First-principles data

Task: estimate the harmonic transition-state theory on rev-vdW-DF2 result for HCOOH* dissociation to HCOO* + H* on CO/Ir(211) with 9.1 CO species/nm² (1.09 nm² cell) (remark: this method missed its lab check on clean surfaces' barriers).
Answer: log10 k_fwd (s⁻¹) at 200 °C 10.1, log10 k_fwd (s⁻¹) at 300 °C 10.6, log10 k_fwd (s⁻¹) at 400 °C 11.0 and log10 of the reverse reaction rate per site in s⁻¹ at unit coverages and 300 °C 5.2

Q: What does harmonic transition-state theory on optB88-vdW//rev-vdW-DF2 give for loss of one H atom from adsorbed CH₂C(CH₂)NH to the surface, forming CH₂C(CH₂)N* and H*, on Al-terminated NiAl(100) (remark: the same calculation in rev-vdW-DF2 missed its lab check on barriers)?
A: The log10 k_fwd (s⁻¹) at 200 °C is 1.8, the log10 k_fwd (s⁻¹) at 300 °C is 3.8, the log10 k_fwd (s⁻¹) at 400 °C is 5.2 and the log10 of the reverse reaction rate per site in s⁻¹ at unit coverages and 300 °C is -4.0.

Q: What does harmonic transition-state theory on rev-vdW-DF2 give for the reaction SiH3N(CH3)2* → SiH2N(CH3)2* + H* on Ni/Si-terminated NiSi(111) precovered with 1.9 Me-amd per nm² (1.54 nm² cell, Me-amd: N,N'-dimethylacetamidinate) (remark: this method missed its lab check on clean surfaces' barriers; the layer rearranges into a higher form than its reference, and a lower one may exist; an adsorbed state may be short-lived; the search may have missed a lower arrangement of the layer; may be too fast, as any rise to the separated fragments isn't counted)?
A: The log10 k_fwd (s⁻¹) at 200 °C is 9.9, the log10 k_fwd (s⁻¹) at 300 °C is 10.5 and the log10 k_fwd (s⁻¹) at 400 °C is 10.9.

Q: What does harmonic transition-state theory on rev-vdW-DF2 give for SiFN(CH₃)₂(ads) → N(CH₃)₂(ads) + SiF(ads) on mixed-terminated (Si/Ti) Ti₅Si₃(0001) (remark: this method missed its lab check on barriers; the program warned about an electronic state)?
A: The log10 k_fwd (s⁻¹) at 200 °C is -0.1, the log10 k_fwd (s⁻¹) at 300 °C is 2.3, the log10 k_fwd (s⁻¹) at 400 °C is 4.0 and the log10 of the reverse reaction rate per site in s⁻¹ at unit coverages and 300 °C is 3.4.